* 2H-S$_2$Ta: HSE06+D3(BJ) lowest optical phonon frequency at Γ (imaginary shown as negative) 35.24 cm^-1
* VInSbF6 (space group P3), -1% biaxial strain in the (0001) plane: LDA+U net magnetization 0.3 μB/atom
* hexagonal AlIn$_2$N$_3$ (space group P6$_3$mc): PET-MAD-S 1.6+D3(BJ) (machine-learned potential) directionally averaged lattice thermal conductivity κ$_L$ at 300 K 59.68 W/m-K, 300 K lattice thermal conductivity (LTC) transverse to the c axis 64.73 W/m-K, lattice thermal conductivity parallel to c (300 K) 49.59 W/m-K, average lattice thermal conductivity of the isotopically pure crystal at 300 K 60.15 W/m-K
* monoclinic AsHf$_2$Mg$_2$P$_3$ (space group Pm), at 1.5 GPa: r2SCAN+D3(BJ) average DOS within approximately ±0.2 eV of the Fermi level 0.137 states/eV per atom
* tetragonal AgAlTa (space group I4mm): DFT (r2SCAN) cell volume per atom 17 Å³/atom
* W3Fe5 (space group P4/mmm), at 3 GPa: DFT (LDA) net magnetization 1.0 μB/atom
* orthorhombic Al$_2$InN$_3$ (space group Cmc2$_1$): G0W0+BSE index of refraction n at a wavelength of 589 nm accounting for electron-hole attraction 2.353
* tetragonal La$_2$O$_4$Zn (space group I4/mmm): DFT-PBEsol Debye characteristic temperature from elastic data 399.9 K